Simulation summary

the bcc W(110)/Ti-terminated NaCl-type TiN(111) (7 atomic layers)/bcc W(110) stack (listed bottom to top, 10:9:10 surface-cell match, strain ≤ 1.3%, close-packed rows parallel) was studied in r²SCAN (remark: an idealized interface), where its electrons lost per unit area by the lower W (Bader analysis, negative if gained) equals -6.5 e/nm², its net sheet charge density of the TiN (Bader partitioning) equals 12.9 e/nm² and its net Bader charge per unit area of the upper W equals -6.5 e/nm².